Calculated properties

According to r²SCAN, an In atom (bonded to 5 O; 2.65 Å from the defect) at interstitial H (charge -1; as a hydroxyl; nearest metals Zn at 2.5 Å, In at 2.7 Å, Zn at 2.7 Å, Ga at 3.0 Å and Zn at 3.2 Å) in amorphous InGaZnO4 of low density (5.24 g/cm³) (remark: not checked against measurements; a learned potential made the glass; metals trap two of the electrons, and in HSE06 such forms are almost never as stable as charge +1; includes a lasting rearrangement of the glass; without the cell's charged background, about 0.2 eV higher per unit of positive charge; with the core hole its sign may differ) has an In 1s binding energy shift without final-state effects, relative to the In average in the defect-free film of -0.25 eV and an initial-state contribution to the In 1s binding energy shift, referenced to the same atom with no defect present of 0.18 eV.
At the r²SCAN on r²SCAN+rVV10 geometries level, a surface O atom (bonded to 2 H and Hf; donating 2 H bonds to O; 0.1 Å above the adsorbate-free surface's top heavy atom) beside reacted acetylacetone (enol) (split into C5H7O2 (on Hf) and H (on O)) on HfO2(-111) (monoclinic, hydroxylated, 2.3 terminal OH nm⁻² + 2.3 bridging OH nm⁻²) (θ = 0.76 nm⁻²) (remark: other products may be lower) shows an initial-state Bader charge of O (no core hole) of -1.34 e and a q_Bader(O) with the core hole (hole charge included) of -0.87 e.
At the PBEsol (partly with r²SCAN force constants) + T-matrix and Boltzmann transport level, F on P's site in zinc-blende InP [F-43m] (neutral, F relaxed off the site, like an interstitial beside a vacancy, 1e20 defects/cm³) (remark: the same calculation in r2SCAN missed its lab check; rough, as an atom is too loosely held to be harmonic) shows a phonon thermal conductivity at room temperature with the defect's mass mismatch but unchanged force constants of 49.9 W/m-K and a lattice thermal conductivity at room temperature with defect scattering from force-constant changes only of 12.0 W/m-K.
At the GGA-PBEsol level, wurtzite Al0.75Sc0.25N with Hf on 6.25% of the cation sites and compensating vacancies on 2.08% of the cation sites ((0001) film at -2% biaxial strain, one quasi-random Al32Sc12Hf3N48 cell) (remark: the same calculation in HSE06 missed its lab check) shows a computed E_gap (counting any defect levels) of 2.45 eV.
According to PBEsol on r²SCAN geometries, the recoil ejection of F from the surface of F-modified (100) Si (2×1 reconstruction, starting termination of one Cl per dimer atom, 5.1 F-for-Cl substitutions per nm²) (F coordinated to 1 Si of the surface, topmost atom 0.42 Å higher, F kicked straight out along the normal, lateral cell area 1.18 nm², 0 K) (remark: the same calculation in r2SCAN missed its lab check on differences between elements' cohesive energies) has a ΔE for removal of neutral F to infinity (all atoms frozen) of 6.09 eV.
At the transition-state theory with Eckart tunneling on r²SCAN-D4//ωB97X-D3(BJ) level, the gas-phase reaction Ru(tmm)(CO)2 + Si(OH)(NH2)3 → RuH(OSi(NH2)3)(tmm)(CO)2 (second reactant: a molecular model of a silanol on nitride; surface modeled: silicon nitride; tmm: trimethylenemethane) (remark: not checked against measurements; in ωB97M-V at 300 °C it's limited by the product's own Gibbs energy, so only an upper bound; the pair has a much lower bound form, so the molecule may stay on the site instead; the new group bends back onto the metal, which a surface may not allow; a species has a lower, rearranged form; needs a change of spin, so may be far slower; a species is a high-lying triplet, not what would really form) shows a log10 of the high-pressure-limit rate constant (cm³ molecule⁻¹ s⁻¹) for the singlet pathway at 100 °C of -25.1, a log10 of the high-pressure-limit rate constant (cm³ molecule⁻¹ s⁻¹) for the singlet pathway at 200 °C of -23.2, a log10 of the high-pressure-limit rate constant (cm³ molecule⁻¹ s⁻¹) for the singlet pathway at 300 °C of -21.9 and a log10 of the high-pressure-limit rate constant (cm³ molecule⁻¹ s⁻¹) for the singlet pathway at 400 °C of -21.0.
According to r²SCAN, a Ga atom (neighbours O at 1.89, 1.91, 1.93, 1.93 and 2.01 Å; nearest metal Ga at 2.87 Å; 3.29 Å from the defect) at an O vacancy holding one H (charge 0; as H on metal; the missing O was bonded to 3 Ga; nearest metals Ga at 1.8 Å, Ga at 1.9 Å, Ga at 2.2 Å, Ga at 3.3 Å and In at 3.9 Å) in amorphous In-Ga mixed oxide with a molar In-to-Ga ratio of 1:5 (remark: not checked against measurements; a learned potential made the glass; the structure isn't a minimum in HSE06; this method's Ga and In couplings were 30 to 70% too small in two measured radicals; the isotropic part lacks core polarization; this form is never the stable one in HSE06) has an isotropic component of the ⁶⁹Ga hyperfine coupling tensor of 136 MHz, a smallest-magnitude principal value of the ⁶⁹Ga hyperfine tensor of 131 MHz, a ⁶⁹Ga hyperfine tensor eigenvalue of second-largest magnitude of 132 MHz and a principal value of A(⁶⁹Ga) with the largest magnitude of 145 MHz.
At the RPBE-D3//r²SCAN+rVV10 level, H2Se adsorbate on NH2/NH-terminated β-Si3N4(0001) (6.0 NH2 nm⁻², 6.0 NH nm⁻²) (non-dissociative adsorption, θ = 0.67 nm⁻²) (remark: not checked against measurements; at best metastable, as a reacted form is lower in r2SCAN+rVV10) shows an adsorption energy (negative if bound) of -0.33 eV.
At the HSE level, the point defect Si_i in hexagonal lanthana [P-3m1] (remark: a further charge may be stable; a lower state may be missing; this method missed its lab check) shows a highest stable charge q of 4 e and a lowest charge state that is stable of 0.00 e.
According to ωB97M-V//r²SCAN+rVV10, the reaction O-H* + Ru(EtCp)2 → O-Ru(EtCp)* + EtCpH (Ru(EtCp)2 = bis(ethylcyclopentadienyl)ruthenium) at a full inhibitor layer of benzoic acid (bound by PhCOOH + OH* → C7H5O2* + H2O; 0.7 per nm²) on methylated a-SiO2 (SiOCH model) with 2.8 Si-CH3 and 1.4 OH per nm² (1.45 nm² of surface per supercell) (remark: not checked against measurements; an unconfirmed saddle; one patch of a glass that a learned potential made; the slab may have a lower form) has a transition-state energy relative to the separated reactants of 1.92 eV, an activation energy from the adsorbed state of 2.83 eV and a change in transition-state energy due to the inhibitor (inhibited − uninhibited, most favorable site on each) of 0.48 eV.
At the rev-vdW-DF2 level, surface-bound SiH on the mixed Co/Si-terminated (100) plane of CoSi (slab area 1.17 × 10⁻¹⁴ cm² per cell) (remark: not checked against measurements; the surface itself rearranges) shows an adlayer formation energy per adsorbate at 13.7/nm², with gaseous SiH4 and H2 as reference states of -0.45 eV and an adlayer formation energy per adsorbate at 14.5/nm², with gaseous SiH4 and H2 as reference states of -0.38 eV.
At the CCSD(T)//ωB97X-D3(BJ) level, the gas-phase ion-pair formation e⁻ + SeF4 → SeF3⁺ + F⁻ + e⁻ (remark: not checked against measurements) shows a 0 K thermochemical limit for the reaction of 9.28 eV.
According to r²SCAN, a Zn atom (bonded to 4 O; 3.39 Å from the defect) at an O vacancy holding one H (charge +1; as H on metal; the missing O was bonded to 1 In, 1 Ga and 2 Zn; nearest metals Zn at 2.0 Å, Zn at 2.0 Å, In at 2.2 Å, Ga at 2.5 Å and Zn at 3.4 Å) in a-In–Ga–Zn–O with cation ratio In:Ga:Zn = 1:1:2 (remark: not checked against measurements; a learned potential made the glass; without the cell's charged background, about 0.2 eV higher per unit of positive charge; with the core hole its sign may differ) has a Zn 1s binding energy shift without final-state effects, relative to the Zn average in the defect-free film of 0.30 eV and an initial-state contribution to the Zn 1s binding energy shift, referenced to the same atom with no defect present of 0.17 eV.
At the PBEsol on r²SCAN+rVV10 geometries level, an unsupported 6-cation-layer Hf0.5Zr0.5O2 (001) slab cleaved from the antipolar Pbca phase (indices based on a 10.0 × 5.2 × 5.1 Å unit cell, layered Hf/Zr ordering, 5 adsorbed H2O per face, 53 Å² surface cell) (remark: the same calculation in r2SCAN+rVV10 missed its lab check) shows a γ_surf (mean of both faces, relative to the crystal and free H2O at 0 K) of -0.49 J/m2 and an energy of adsorption on the initially bare film, per H2O (negative when energetically favoured) of -1.479 eV.
According to r²SCAN+rVV10//rev-vdW-DF2, the reaction Co(CO)4* → Co(CO)3* + CO* on Al/Co-terminated CoAl(110) (remark: the same calculation in rev-vdW-DF2 missed its lab check; it probably has a faster way to split; no saddle, as the path falls straight to the products; the slab's lower magnetic state isn't used) has a peak energy of the proposed reaction pathway with respect to the adsorbed reactant of 0.08 eV and an E_max(proposed path) − E(gas-phase reactant) of -3.99 eV.
According to RPBE ΔSCF on r²SCAN+rVV10 geometries, an O atom (bonded to N, and to Si of the surface) of intact adsorbed N2O on bare CoSi2(111), ending in a Si-Co-Si trilayer (coverage 0.91 per nm²) (remark: not checked against measurements; at best metastable, as a reacted form is lower) has an O 1s binding energy shift relative to O bonded to N in gas-phase N2O (work function of the adsorbate-free surface added) of -5.21 eV.